DFT results

With rev-vdW-DF2//r2SCAN+rVV10, we obtain for the reaction O-Y(C5H5)2* + O3 → O-Y(C5H5)(C5H5O3)* (oxidant's insertion; following O-H* + YCp3 → O-Y(C5H5)2* + CpH; the grafted Y is bonded to one O and one OH of the surface) on α-cristobalite SiO₂(101) terminated by 4.9 non-geminal single silanol groups per nm² (cell cross-section 1.63 nm² parallel to the surface) (remark: not checked against measurements; one determinant describes ozone poorly) an activation energy from the adsorbed state of 0.17 eV, an energy of the transition state above the separated reactants of -0.43 eV and an Ea,rev of 0.53 eV.

With RPBE//r2SCAN+rVV10, we obtain for the etch step (*Si)(*SiH)2Si• + SF6(g) → (*Si)(*SiH)2SiF + SF5(g) (the dangling bond taking F from SF6) on (110) surface of silicon with every outermost atom terminated by a single hydrogen atom (computational cell spanning 1.25 nm² in the surface plane) (remark: r2SCAN+rVV10 missed its lab check on barriers; semilocal DFT tends to lower or remove radicals' barriers) an activation energy from the adsorbed state of 0.22 eV, a ΔETS vs. isolated reactants of 0.23 eV, an Ea,rev (from adsorbed products) of 1.93 eV and an overall barrier height (greatest energy of any state above any preceding one, desorption steps included) of 0.23 eV.

With RPBE//r2SCAN+rVV10, we obtain for the etch step (*Ge)(*GeH)2Ge• + CH3Cl(g) → (*Ge)(*GeH)2GeCl + CH3(g) (the dangling bond taking Cl from CH3Cl) on (110) surface of germanium with every outermost atom terminated by a single hydrogen atom (computational cell spanning 1.36 nm² in the surface plane) (remark: r2SCAN+rVV10 missed its lab check on barriers; semilocal DFT tends to lower or remove radicals' barriers) an activation energy from the adsorbed state of 0.58 eV, a ΔETS vs. isolated reactants of 0.67 eV, an Ea,rev (from adsorbed products) of 0.28 eV and an overall barrier height (greatest energy of any state above any preceding one, desorption steps included) of 0.67 eV.

With HSE06-D3(BJ)//r2SCAN+rVV10, we obtain for the reaction N-H* + Co(iPr-amd)2 → N-Co(iPr-amd)* + HiPr-amd (first ligand exchange; iPr-amd = N,N'-diisopropylacetamidinato) on (0001) surface of β-Si₃N₄ covered by 6.0 NH₂ and 6.0 NH per nm² (cell cross-section 1.50 nm² parallel to the surface) (remark: r2SCAN+rVV10 missed its lab check on barriers; a higher saddle may lie on the way) an activation energy from the adsorbed state of 0.56 eV, an Ea,rev (from adsorbed products) of 0.15 eV and an overall kinetic barrier for reaction and desorption (largest cumulative climb between any state and a later one) of 1.39 eV.

Calculations on the etch step (*Ge)2(*SiH)GeH + I(g) → (*Ge)2(*SiH)Ge• + HI(g) (I• taking H) on 2×1-reconstructed Si₀.₅Ge₀.₅(100) surface, one H per dimer atom (simulation cell with a 1.22 nm² cross-section parallel to the surface) with HSE06-D3(BJ)//r2SCAN+rVV10 (remark: this method missed its lab check on barriers; a barrierless path may exist; a lower path may exist; no saddle was found; one random arrangement of the alloy; semilocal DFT tends to lower or remove radicals' barriers) yield an activation energy from the adsorbed state of 0.44 eV.